Computed values

r2SCAN-D4//ωB97X-D3(BJ) predicts that the reactant complex of the gas-phase ligand exchange SiH3N(CH3)2 + AlH3 → SiH4 + AlH2(N(CH3)2) (singlet state) (remark: not checked against measurements) has a ΔH(298 K) relative to separated reactants of -115.8 kJ/mol.
transition-state theory on HSE06-D3(BJ)//r2SCAN+rVV10 gives the reaction C6H11O* + H2 → C6H12O + H* at a full inhibitor layer of 3-hexyne (bound by hexyne + H* → C6H11*; 3.0 per nm²) on hydroxylated monoclinic ZrO₂ (1̄11) surface with a bridging OH density of 4.5 nm⁻² (A = 1.33 nm², P = 10 Pa) (remark: r2SCAN+rVV10 missed its lab check on layers' densities and losses; a higher saddle may lie on the way) an Ea(from adsorbed state, 250 °C) in the Arrhenius rate law of 1.22 eV, a log10 of the rate constant from the adsorbed state in s⁻¹ at 250 °C of -0.3, a lg(k_rev/s⁻¹), T = 250 °C of 11.7 and a log10 of the reaction probability at 250 °C of -16.4.
DD-r2SCAN predicts that Ge_Si–V_Si in diamond cubic Si [#227] (lowest-energy state along the hop path) (remark: a rival form or path lies close; the same calculation in r2SCAN missed its lab check) has a lowest principal elastic dipole moment at charge 0 (positive sign: defect expands the lattice) of -18.2 eV, a P2 (q = 0), elastic dipole tensor eigenvalue with P1 ≤ P2 ≤ P3 (positive for expansion) of -17.8 eV and a highest principal component of the elastic dipole tensor, P_max (charge state 0, positive for expansion of the host) of 1.9 eV.
HSE06 on r2SCAN+rVV10 geometries predicts that ZrO₂:Co (3.12 cat%) in the monoclinic P21/c phase with compensating V_O on 1.56% of sites (zero stress, one Zr₃₁CoO₆₃ special quasirandom structure (SQS)) (remark: not checked against measurements) has a computed band-gap energy (counting any defect levels) of 4.38 eV.
PBEsol ΔSCF on HSE06 geometries predicts that an added Na atom (bonded to 6 O at 2.37 to 2.73 Å; 2.9 Å into the amorphous SiO2 from the interface) at interstitial Na (charge +1; 2.9 Å into the amorphous SiO2 from the interface) in a stack of SiO₂/Si₃N₄ (remark: atoms' shifts narrowly missed their lab check; one small model of the interface) has a Na 1s BE shift with respect to NaCl vapour (energy zero: a-Si₃N₄ valence band maximum for the solid, vacuum level for the vapour) of -7.27 eV.
rev-vdW-DF2 predicts that SiHCl₂/Mo(111) (remark: this method missed its lab check; some starts fell apart, so it may be short-lived) has a formation energy E_f with respect to gaseous HCl, SiH₄ and H₂ of -3.89 eV.
optB88-vdW//r2SCAN+rVV10 gives the reaction PhPO3H2 → C6H6O3P* + H* (by O-H scission; PhPO3H2 = phenylphosphonic acid) on amorphous HfO₂ film surface with an areal OH density of 6.7/nm² (surface cell area 1.19 nm²) (remark: not checked against measurements; one patch of a glass that a learned potential made) a reaction energy before product desorption, relative to the separated reactants of -2.47 eV.
RPBE//rev-vdW-DF2 predicts that the CH₃O adlayer on Mo/Si-terminated t-MoSi₂(110) (supercell area of 1.25 nm²) (remark: not checked against measurements; the surface itself rearranges; at best metastable in rev-vdW-DF2; may be far too high, as forms that rebuild the surface were set aside) has an adlayer formation energy per adsorbate at 11.2 nm⁻², from CH₄(g), H₂O(g) and H₂(g) of 1.85 eV and an adlayer formation energy per adsorbate at 12.8 nm⁻², from CH₄(g), H₂O(g) and H₂(g) of 2.54 eV.
r2SCAN ΔSCF on r2SCAN+rVV10 geometries gives a C atom (in C10H14InO4; bonded to H and 2 C; one of 2 alike) of the adsorbed product of the step O-H* + In(acac)3 → O-In(acac)2* + Hacac on am-InGaZnO₄ with a surface OH concentration of 6.9 per nm² (adsorbate coverage of 0.86 per nm²) (remark: its lab check passed, but had no case like this; one small patch, and a learned potential made the glass; the surface is metastable, as it has a lower form; the product may have lower forms) a C 1s core-electron binding energy (CEBE) from the adsorbate-free substrate's vacuum level on a scale anchored to one measured line of 288.83 eV.
r2SCAN predicts that an O atom (bonded to 4 In; 2.69 Å from the defect) at an O vacancy holding one H (charge +1; as H on metal; the missing O was bonded to 4 In; nearest metals In at 2.1 Å, In at 2.2 Å, In at 2.3 Å, In at 2.6 Å and In at 3.5 Å) in a-In–Ga–Zn–O with cation ratio In:Ga:Zn = 10:1:1 (remark: not checked against measurements; a learned potential made the glass; without the cell's charged background, about 0.2 eV higher per unit of positive charge; with the core hole its sign may differ) has an O 1s BE shift (initial state only) vs. mean O BE of the defect-free film of 0.51 eV and a change in the atom's initial-state O 1s binding energy on introducing the defect of -0.01 eV.
rev-vdW-DF2 predicts that the band of the Si-N stretch of NH2 bonded to Hf and Si (mixed with the motion of the slab's own bonds; one mode per cell) at the reacting site after the step N-H* + Hf(NMe2)4 → N-Hf(NMe2)3* + HNMe2 on (0001)-oriented β-Si₃N₄ with 6.0 NH₂ and 6.0 NH surface species per nm² (1.5 nm² surface cell) (remark: such values missed their lab check in r2SCAN+rVV10; the product may have lower forms) has a vibrational frequency in the harmonic approximation of 766 cm-1.
r2SCAN+rVV10 predicts that the reaction O-H* + SiMe2(NMe2)2 → O-SiMe2(NMe2)* + HNMe2 (first ligand exchange) on OH-covered a-SiO₂ with 4.1 OH nm⁻² (1.45 nm² supercell) (remark: this method missed its lab check on barriers; a higher saddle may lie on the way; one patch of a glass that a learned potential made; the saddle covers only a later part of the step) has an activation energy from the start of the reaction path of 0.60 eV and a TS energy vs. separated reactants of -0.75 eV.
optB88-vdW//r2SCAN+rVV10 predicts that the reaction RuO4 → RuO3* + O* at a full inhibitor layer of ethanol (bound by EtOH → C2H5O* + ½ H2; 4.7 per nm²), less one molecule per cell, on bare Cu(111) (1.48 nm² cell) (remark: not checked against measurements; an unconfirmed saddle; its electronic state is in doubt; the inhibitors move aside, over an unknown barrier) has an apparent activation energy relative to the separated reactants of -2.44 eV, an Ea from the adsorbed state of 0.54 eV and an ETS(inhibited) − ETS(uninhibited), each at its best site of -0.54 eV.
harmonic transition-state theory on rev-vdW-DF2 gives surface decomposition of HCHO* to HCO* + H* on the Al termination of θ-CuAl₂(001) (remark: this method missed its lab check on barriers) a log10(kf/s⁻¹) at 200 °C of -1.1, a log10(kf/s⁻¹) at 300 °C of 1.5, a log10(kf/s⁻¹) at 400 °C of 3.3, a log10 of the reverse rate constant in s⁻¹ at 300 °C, per site at unit coverages of 5.8 and a log10 of the reactive sticking coefficient at 300 °C of 0.0.
r2SCAN gives a Ga atom (bonded to 4 O; 2.89 Å from the defect) at interstitial H (charge +1; as a hydroxyl; nearest metals Zn at 2.4 Å, In at 2.6 Å, In at 2.7 Å, Zn at 2.8 Å and Ga at 2.9 Å) in a-In–Ga–Zn–O with cation ratio In:Ga:Zn = 2:2:1 (remark: such values missed their lab check; a learned potential made the glass) a quadrupole interaction constant C_Q of the ⁷¹Ga nucleus of 20.4 MHz and an asymmetry parameter of the nuclear quadrupole interaction of 0.79.
rev-vdW-DF2 gives SiHCl₂ on the Si/Ti-terminated C54 TiSi₂(131) surface (a < b < c setting) (remark: some starts fell apart, so it may be short-lived) an adsorbate net charge from Bader charge analysis of -0.77 e, an adsorption-induced work function change at a coverage of one adsorbate per 1.11 nm² of 0.28 eV and a highest harmonic wavenumber of the adsorbate of 2085 cm-1.
DD-r2SCAN predicts that a Mg_Sc center in C-type Sc₂O₃ (ground-state configuration in each charge state) (remark: not checked against measurements) has a lowest principal value of the force dipole tensor at defect charge q = -1, Fermi level at the top of the valence band (positive when it dilates the crystal) of -1.7 eV, an intermediate principal value of the elastic dipole tensor (positive = expansive) for charge state -1, Fermi level at the VBM of -1.7 eV and a P1 in the -1 charge state for EF = Ev (elastic dipole principal values ordered P1 ≥ P2 ≥ P3, positive for dilatation of the crystal) of -0.2 eV.
r2SCAN on HSE06 geometries predicts that N_O–V_Zn in B4 ZnO (charge 0, spin 1/2, about C1 symmetry, nucleus: O with 1 N at 1.37 Å and 2 Zn at 2.06 to 2.07 Å, part of the defect, 1.37 Å from the atom with the most spin) (remark: this charge is never the stable one) has a ¹⁷O NQCC of -11.4 MHz and a N↑ − N↓ in the atom's Voronoi cell of 0.221 electrons.
B2GP-PLYP-D3(BJ)//ωB97X-D3(BJ) predicts that electron-impact ion-pair formation from gas-phase Mo(C₆H₆)(CO)₂ producing Mo(C₆H₆)(CO)⁻ and CO⁺ (remark: not checked against measurements) has a 0 K thermochemical threshold energy of 15.39 eV.
ωB97M-V/SMD//B3LYP-D4 with 12 explicit outer waters predicts that the reaction [Al(H₂O)₆]³⁺ + HO₂⁻ ⇌ [Al(HO₂)(H₂O)₅]²⁺ + H₂O in aqueous solution (ligand, in any protonation state: peroxide) (remark: this method missed its lab check; the method's mean absolute error on like measurements is 1.8 log units) has a log K for binding at 25 °C of 6.6 and a standard-state reaction Gibbs free energy (25 °C) of -37.5 kJ/mol.
PBEsol gives perovskite SrTiO3 with 3 Ba for Sr in 4 formula units (lowest arrangement found, (001) film at -2% biaxial strain, space group P4mm, pseudocubic axes a ≤ b) (remark: not checked against measurements; for one orientation of the dopants; omits the quantum motion that keeps real SrTiO3 non-polar; includes local shifts around the defects) an avg. Ti polar shift ∥ a of 0.000 Å, a mean Ti polar displacement along the b axis of 0.000 Å and a c component of the average Ti polar displacement of 0.183 Å.
r2SCAN gives host-network oxygen near the interface of a-InGaZn₄O₇ covered by a-HfO₂ (2.0 Å into the amorphous InGaZn4O7 from interface 2, total charge +1, reaction: O-H → H on another O, sought towards the channel's middle) (remark: one path at one site in one model; the reactants have a lower arrangement; not checked against measurements) an Ea (forward) of 0.96 eV and an energy change of the reaction (products minus reactants) of -0.22 eV.
LAK gives ZnNiLa [#189] (r2SCAN-optimized geometry) a ρ₀λ product along a (constant mean free path approximation) of 20.1 ×10⁻¹⁶ Ω m², a ρ₀λ product along c (constant mean free path approximation) of 10.2 ×10⁻¹⁶ Ω m² and a resistivity-mean free path product ρλ in the constant-λ approximation (from the orientationally averaged conductivity) of 15.2 ×10⁻¹⁶ Ω m².
HSE06 ΔSCF on r2SCAN geometries gives an In atom (with a share of the trapped electrons; neighbours O at 2.05, 2.12 and 2.13 Å; nearest metal In at 2.84 Å; 2.87 Å from the defect) at interstitial H (charge -1; as a hydroxyl; nearest metals In at 2.6 Å, In at 2.7 Å, In at 2.8 Å, In at 2.9 Å and In at 3.1 Å) in amorphous In-Ga oxide (In:Ga = 3:1) (remark: not checked against measurements; a learned potential made the glass; it may ionize in a larger cell; metals trap two of the electrons, and in HSE06 such forms are almost never as stable as charge +1; without the cell's charged background, about 0.2 eV higher per unit of positive charge) an In 3d BE shift vs. mean In BE of the defect-free film of -0.63 eV.